Simulation summary

O_i near the a-Al2O3/a-SiO2 interface (depth of 5.5 Å in amorphous SiO2 from interface 1, 2 Si neighbor(s) in charge state +1, 2 Si neighbor(s) in charge state -2) was studied in HISS (remark: one site in one model; the defect moves or rebonds away from this site; not converged with the cell's size; the same calculation in HSE06 missed its lab check), where its +1/0 trap level above the valence band edge of amorphous Al2O3 equals 1.17 eV.